Calculated properties

Compound & Case & Theory & Remark & Result \\
\hline
methylated amorphous SiO2 as a model for SiOCH, with 2.8 Si–CH3 nm⁻² and 1.4 OH nm⁻² & H2 adsorbed on a full inhibitor layer of pivalic acid (bound by tBuCOOH + OH* → C5H9O2* + H2O; 0.7 per nm²), A = 1.45 nm² per cell & transition-state theory on ωB97M-V//r2SCAN+rVV10 & r2SCAN+rVV10 missed its lab check on layers' densities and losses; one patch of a glass that a learned potential made; the slab may have a lower form & Arrhenius parameter E_a of molecular desorption at 250 °C 0.01 eV; lg(k_des/s⁻¹), molecular desorption, T = 150 °C 11.8; lg(k_des/s⁻¹), molecular desorption, T = 250 °C 11.8; lg(k_des/s⁻¹), molecular desorption, T = 350 °C 11.8; lg(k_des/s⁻¹), molecular desorption, T = 450 °C 11.8 \\
amorphous Al2O3 with 7.2 OH per nm² & thiophene adsorbed, 1.11 nm² cell & transition-state theory on r2SCAN+rVV10 & not checked against measurements; includes a surface proton's move; one patch of a glass that a learned potential made; the slab has a lower form & Arrhenius parameter E_a of molecular desorption at 250 °C 0.61 eV; log10 of the pre-exponential for desorption of the adsorbed molecule without reaction, in s⁻¹, at 250 °C 16.0; lg(k_des/s⁻¹), molecular desorption, T = 150 °C 8.7; lg(k_des/s⁻¹), molecular desorption, T = 250 °C 10.1; lg(k_des/s⁻¹), molecular desorption, T = 350 °C 11.0; lg(k_des/s⁻¹), molecular desorption, T = 450 °C 11.7 \\
clean molybdenum (110) surface & MoOF4 adsorbed on a full inhibitor layer of aniline (bound by aniline → C6H6N* + ½ H2; 2.6 per nm²), A = 1.54 nm² per cell & transition-state theory on optB88-vdW//r2SCAN+rVV10 & not checked against measurements; each molecule is taken to wait as the bound ion; its electronic state is in doubt; the adsorbed precursor is ionized, so this holds only at about one per cell; with estimated vibrations & Arrhenius parameter E_a of molecular desorption at 400 °C 1.54 eV; lg(k_des/s⁻¹), molecular desorption, T = 250 °C 1.1; lg(k_des/s⁻¹), molecular desorption, T = 400 °C 4.4; lg(k_des/s⁻¹), molecular desorption, T = 550 °C 6.5 \\
bare Ru(0001) & bis(cyclopentadienyl)dimethylhafnium adsorbed on a full inhibitor layer of pyridine (bound by pyridine → pyridine*; 2.5 per nm²), less one molecule per cell,, 1.57 nm² cell & transition-state theory on optB88-vdW//r2SCAN+rVV10 & not checked against measurements; with estimated vibrations & Arrhenius parameter E_a of molecular desorption at 250 °C 1.49 eV; lg(k_des/s⁻¹), molecular desorption, T = 150 °C 2.6; lg(k_des/s⁻¹), molecular desorption, T = 250 °C 6.0; lg(k_des/s⁻¹), molecular desorption, T = 350 °C 8.3 \\
amorphous HfO2 with 6.7×10¹⁴ OH/cm² & (cyclopentadienyl)tris(dimethylamido)hafnium adsorbed on a full inhibitor layer of ethanethiol (bound by EtSH + OH* → C2H5S* + H2O; 3.3 per nm²), A = 1.19 nm² per cell & transition-state theory on optB88-vdW//r2SCAN+rVV10 & not checked against measurements; one patch of a glass that a learned potential made; with estimated vibrations & Arrhenius parameter E_a of molecular desorption at 250 °C 1.03 eV; lg(k_des/s⁻¹), molecular desorption, T = 150 °C 6.8; lg(k_des/s⁻¹), molecular desorption, T = 250 °C 9.2; lg(k_des/s⁻¹), molecular desorption, T = 350 °C 10.8 \\
amorphous Si3N4 with 4.3×10¹⁴ cm⁻² NH2 and 4.3×10¹⁴ cm⁻² NH & Hf(NO3)4 adsorbed, A = 1.16 nm² per cell & transition-state theory on HSE06-D3(BJ)//r2SCAN+rVV10 & not checked against measurements; one patch of a glass that a learned potential made; the slab has a lower form & Arrhenius parameter E_a of molecular desorption at 250 °C 1.73 eV; lg(k_des/s⁻¹), molecular desorption, T = 150 °C -1.0; lg(k_des/s⁻¹), molecular desorption, T = 250 °C 3.0; lg(k_des/s⁻¹), molecular desorption, T = 350 °C 5.7; lg(k_des/s⁻¹), molecular desorption, T = 450 °C 7.6 \\
clean (100)-oriented TiN surface & (cyclopentadienyl)indium adsorbed, A = 1.16 nm² per cell & transition-state theory on optB88-vdW//r2SCAN+rVV10 & not checked against measurements; its electronic state is in doubt & Arrhenius parameter E_a of molecular desorption at 250 °C 0.68 eV; lg(k_des/s⁻¹), molecular desorption, T = 150 °C 7.8; lg(k_des/s⁻¹), molecular desorption, T = 250 °C 9.4; lg(k_des/s⁻¹), molecular desorption, T = 350 °C 10.5; lg(k_des/s⁻¹), molecular desorption, T = 450 °C 11.2 \\
bare W(110) & MoCl5 adsorbed on a full inhibitor layer of acetylacetone (enol) (bound by Hacac → C5H7O2* + ½ H2; 2.7 per nm²), 1.48 nm² cell & transition-state theory on optB88-vdW//r2SCAN+rVV10 & not checked against measurements; the inhibitors move aside, over an unknown barrier; with estimated vibrations & Arrhenius parameter E_a of molecular desorption at 400 °C 1.00 eV; lg(k_des/s⁻¹), molecular desorption, T = 250 °C 9.0; lg(k_des/s⁻¹), molecular desorption, T = 400 °C 11.2; lg(k_des/s⁻¹), molecular desorption, T = 550 °C 12.5 \\
hydroxylated monoclinic ZrO2(-111), with 4.5 bridging OH per nm² & butanal adsorbed, 1.33 nm² cell & transition-state theory on ωB97M-V//r2SCAN+rVV10 & not checked against measurements; includes a rearrangement of the surface & Arrhenius parameter E_a of molecular desorption at 250 °C 1.11 eV; lg(k_des/s⁻¹), molecular desorption, T = 150 °C 4.8; lg(k_des/s⁻¹), molecular desorption, T = 250 °C 7.3; lg(k_des/s⁻¹), molecular desorption, T = 350 °C 9.0; lg(k_des/s⁻¹), molecular desorption, T = 450 °C 10.2 \\